Calculated properties

We ran r2SCAN meta-GGA on vanadium incorporated on the Sn sublattice in Cu₂CoSnSe₄ [#121] (substituted fraction x = 1/4) and found that its a-axis length is 5.618 angstrom, its unit cell dimension c is 11.29 angstrom, its ⟨dNN⟩ (dopant site, 4-fold coordination) is 2.432 angstrom and its ΔV/V (per-atom volumes) is -1.492 %.
We ran r2SCAN meta-GGA on TiNi₃Zn₂ [#164] and found that its a-axis length is 4.090 angstrom and its unit cell dimension c is 9.983 angstrom.
We ran r2SCAN meta-GGA on an Ag_Sn center in D019 Ti₃Sn (doped with 25% silver) and found that its a-axis length is 5.857 angstrom, its unit cell dimension c is 4.748 angstrom, its ⟨dNN⟩ (dopant site, 12-fold coordination) is 2.923 angstrom and its ΔV/V (per-atom volumes) is -1.095 %.
When RbC₂N₂I₃ [#59] is calculated with r2SCAN meta-GGA, the a-axis length is 6.947 angstrom, the unit-cell edge length b is 16.17 angstrom and the unit cell dimension c is 4.454 angstrom.
When rock-salt InAs [Fm-3m] is calculated with r2SCAN meta-GGA, the a-axis length is 5.682 angstrom.
When an I_Te center (site 2 of 3) in Mo₄S₂Se₃Te₃ [#1] (substituted fraction x = 1/6) is calculated with r²SCAN+D3(BJ), the a-axis length is 3.352 angstrom, the unit-cell edge length b is 5.767 angstrom, the unit cell dimension c is 13.86 angstrom, the ⟨dNN⟩ (dopant site, 3-fold coordination) is 2.789 angstrom and the ΔV/V (per-atom volumes) is -0.095 %.
We ran r2SCAN meta-GGA on a Fe_Ru center in MgRuAs [#129] (substituted fraction x = 1/8) and found that its a-axis length is 4.121 angstrom, its unit cell dimension c is 5.922 angstrom, its ⟨dNN⟩ (dopant site, 12-fold coordination) is 2.687 angstrom and its ΔV/V (per-atom volumes) is -1.265 %.
When TlAlPo₂ [#140] is calculated with DFT (PBEsol), the a-axis length is 8.558 angstrom, the unit cell dimension c is 6.900 angstrom, the density is 8.534 g/cm3, the average nearest-neighbour interatomic distance is 2.927 angstrom and the mean interatomic distance between thallium and its 10 nearest neighbouring atoms is 3.564 angstrom.
When TaIr₂Cu [#139] is calculated with r2SCAN meta-GGA, the a-axis length is 4.011 angstrom and the unit cell dimension c is 7.186 angstrom.
When Ti₂NbSi₂ [#127] is calculated with r2SCAN meta-GGA, the a-axis length is 6.701 angstrom and the unit cell dimension c is 3.416 angstrom.
We ran r2SCAN meta-GGA on Y₃IrRhPtZn₃ [#143] and found that its a-axis length is 7.155 angstrom and its unit cell dimension c is 3.872 angstrom.
When Mg₃Zn₃S₄Se₂ [#8] is calculated with r2SCAN meta-GGA, the a-axis length is 14.68 angstrom, the unit-cell edge length b is 3.971 angstrom, the unit cell dimension c is 9.455 angstrom and the ∠(a, c) of the conventional cell is 105.0 deg.